At the a fit to the RPA's screening (on r2SCAN's bands) level, GaCdPS [R3m] shows an inverse range of the screening of 1.24 Å⁻¹. At the a fit to the RPA's screening (on r2SCAN's bands) level, Hf2CN4 [P-3m1] shows an inverse range of the screening of 1.42 Å⁻¹. According to a fit to the RPA's screening (on r2SCAN's bands), InZnAsTe [R3m] has an inverse range of the screening of 1.16 Å⁻¹. According to a fit to the RPA's screening (on r2SCAN's bands), ScEr3S6 [P2_1/m] has an inverse range of the screening of 1.30 Å⁻¹. According to a fit to the RPA's screening (on r2SCAN's bands), CaGa2Te4 [I422] has an inverse range of the screening of 1.16 Å⁻¹. According to a fit to the RPA's screening (on r2SCAN's bands), magnesium indium sulfide [Imma] has an inverse range of the screening of 1.25 Å⁻¹. According to a fit to the RPA's screening (on r2SCAN's bands), SnMgAg2S4 [P-42m] has an inverse range of the screening of 1.22 Å⁻¹. According to a fit to the RPA's screening (on r2SCAN's bands), ZnBeS2 [R3m] has an inverse range of the screening of 1.31 Å⁻¹. According to a fit to the RPA's screening (on r2SCAN's bands), tin tungstate [Pna2_1] has an inverse range of the screening of 1.32 Å⁻¹. At the a fit to the RPA's screening (on r2SCAN's bands) level, LuPrO3 [Pnma] shows an inverse range of the screening of 1.41 Å⁻¹. At the a fit to the RPA's screening (on r2SCAN's bands) level, In2TeS4 [I4/m] shows an inverse range of the screening of 1.22 Å⁻¹. According to a fit to the RPA's screening (on r2SCAN's bands), Cd4Te3S [P3m1] has an inverse range of the screening of 1.15 Å⁻¹. According to a fit to the RPA's screening (on r2SCAN's bands), InScTe3 [C2/m] has an inverse range of the screening of 1.15 Å⁻¹. According to a fit to the RPA's screening (on r2SCAN's bands), AlGeP [P3m1] has an inverse range of the screening of 1.20 Å⁻¹. According to a fit to the RPA's screening (on r2SCAN's bands), InSiO3 [P-31m] has an inverse range of the screening of 1.36 Å⁻¹. According to a fit to the RPA's screening (on r2SCAN's bands), Mg2CdZn2Se5 [Imm2] has an inverse range of the screening of 1.17 Å⁻¹. At the a fit to the RPA's screening (on r2SCAN's bands) level, ordered ZnTe0.5S0.5 [I-42d] shows an inverse range of the screening of 1.23 Å⁻¹. At the a fit to the RPA's screening (on r2SCAN's bands) level, cubic zinc sulfide shows an inverse range of the screening of 1.28 Å⁻¹. At the a fit to the RPA's screening (on r2SCAN's bands) level, SrCu2GeSe4 [Ama2] shows an inverse range of the screening of 1.22 Å⁻¹. According to a fit to the RPA's screening (on r2SCAN's bands), ZnCaTeS [R3m] has an inverse range of the screening of 1.15 Å⁻¹. At the a fit to the RPA's screening (on r2SCAN's bands) level, SrGe2O5 [Pbam] shows an inverse range of the screening of 1.45 Å⁻¹. According to a fit to the RPA's screening (on r2SCAN's bands), Cs2TeS2 [Cmc2_1] has an inverse range of the screening of 1.17 Å⁻¹. According to a fit to the RPA's screening (on r2SCAN's bands), ScAuS2 [R-3m] has an inverse range of the screening of 1.28 Å⁻¹. According to a fit to the RPA's screening (on r2SCAN's bands), YInSe2 [R-3m] has an inverse range of the screening of 1.20 Å⁻¹.